Simulation summary

Formula; Symmetry; Theory; Calculated band gap E_g [eV]
K₂GeAs₂; Ibam; PBEsol+D3(BJ); 0.8
CdAlGaSe2Te2; C2; mBJ; 2.3